Calculated properties

| crystal | space group | system | theory | remark | isotropic ⁴⁵Sc hyperfine coupling constant A_iso [MHz] | b(⁴⁵Sc) (where A∥ = a + 2b) [MHz] |
|---|---|---|---|---|---|---|
| monoclinic hafnium oxide | P2_1/c | Sc–Zr complex (ScHf–ZrHf), charge +1, spin 1, about C1 symmetry, nucleus: Sc with 7 O at 2.11 to 2.21 Å, part of the defect, 2.16 Å from the atom with the most spin | DD-PBE0 on HSE06 geometries | transition-metal guests' couplings missed their lab check | -11.7 | 0.48 |
| aluminum nitride | - | Sc–N complex (Sc_{Al}–N_{i}), charge +1, spin 1, about Cs symmetry, nucleus: Sc with 6 N at 2.02 to 2.55 Å, part of the defect, 2.14 Å from the atom with the most spin | DD-PBE0 on HSE06 geometries | transition-metal guests' couplings missed their lab check | -1.14 | 2.89 |